compound & symmetry & system & method & mean lattice thermal conductivity at 300 K by the Boltzmann equation in a learned potential [W/(m K)] & lattice thermal conductivity in its best direction at 300 K by the Boltzmann equation in a learned potential [W/(m K)] & lattice thermal conductivity in its worst direction at 300 K by the Boltzmann equation in a learned potential [W/(m K)] & ratio of the best direction's lattice thermal conductivity to the worst's at 300 K by the Boltzmann equation in a learned potential & mean lattice thermal conductivity with one isotope of each element at 300 K by the Boltzmann equation in a learned potential [W/(m K)] & mean width of the phonons, as a share of their frequency, at 300 K by the Boltzmann equation in a learned potential [%] \\
\hline
GaO & Cmc21, #36 & temperature: 300 & Boltzmann equation in PET-MAD, on a structure that the potential relaxed and DFT didn't & 16.91 & 19.38 & 12.41 & 1.56 & 17.13 & 0.97 \\
ZnSb2O6 & P-31m, #162 & temperature: 300 & Boltzmann equation in PET-MAD, on a structure that the potential relaxed and DFT didn't & 7.07 & 8.28 & 4.65 & 1.78 & 7.13 & 2.07 \\
Rb2WO6Te & P213, #198 & temperature: 300 & Boltzmann equation in PET-MAD, on a structure that the potential relaxed and DFT didn't & 1.16 & 1.16 & 1.16 & 1.00 & 1.17 & 3.64 \\
Be2SiO4 & I-42d, #122 & temperature: 300 & Boltzmann equation in PET-MAD, on a structure that the potential relaxed and DFT didn't & 89.28 & 89.63 & 88.56 & 1.01 & 90.52 & 0.28 \\
CdHgMg2S4 & Pmm2, #25 & temperature: 300 & Boltzmann equation in PET-MAD, on a structure that the potential relaxed and DFT didn't & 3.31 & 4.52 & 1.62 & 2.79 & 3.38 & 2.42 \\
Mg3SnGeAs4Se & Imm2 & temperature: 300 & Boltzmann equation in PET-MAD, on a structure that the potential relaxed and DFT didn't & 13.80 & 16.78 & 8.18 & 2.05 & 14.37 & 0.60 \\
TaNaTeSe & P63mc, #186 & temperature: 300 & Boltzmann equation in PET-MAD, on a structure that the potential relaxed and DFT didn't & 4.78 & 6.32 & 1.69 & 3.74 & 4.83 & 1.27 \\
Ca3As2O6 & P21/c, #14 & temperature: 300 & Boltzmann equation in PET-MAD, on a structure that the potential relaxed and DFT didn't & 1.26 & 1.43 & 1.16 & 1.23 & 1.26 & 3.93 \\